Calculated properties

Task: estimate the HSE06 result for Ni3Pd3AgBi (Amm2, No. 38) (spins ferromagnetic).
Answer: net moment 0.36 μB/atom

In experiments on Co (P63/mmc), the saturation moment per atom is 1.7 μB (0 K).
Task: estimate the GGA-PBEsol result for hcp cobalt (P63/mmc, No. 194).
Answer: net moment 1.58 μB/atom

Q: What does r²SCAN give for Mg2MoInO6 (R3)?
A: The net moment is 0.10 μB/atom.

Task: estimate the BEEF-vdW result for UFe2Ge2 (I4/mmm, No. 139).
Answer: net moment 0.29 μB/atom